According to r²SCAN, Os4Ir (No. 87) has a shear modulus of 262 GPa and a Young's modulus of 648 GPa.

According to r²SCAN, KZr2N3 (No. 160) has a calculated Eg^dir of 2.09 eV.

According to r²SCAN, the (112) PaPt5Si surface (No. 123) has a specific surface energy of 1.38 J/m².

According to r²SCAN, interstitial He in CaRh2P (Cmcm) has an Eb of one added He atom of -1.95 eV, an effective volume of one added helium atom of 4.4 Å^3 and a change in total magnetic moment of the cell on adding one He atom of 0.00 Bohr magnetons.

According to r²SCAN, the (010) Co2MnN3 surface (No. 44) has a specific surface energy of 1.45 J/m².

According to r²SCAN+rVV10, SbTe2F6 (P-1) has a formation energy of -2.01 eV/atom.

At the HSE level, CuTa2O6 (P21/c) shows a formation energy of -2.43 eV/atom.

At the r²SCAN+U level, the neutral O vacancy (V_O) in Sr14Ni7O27 (No. 71) shows a change in net spin moment caused by a single vacancy of 2.03 Bohr magnetons.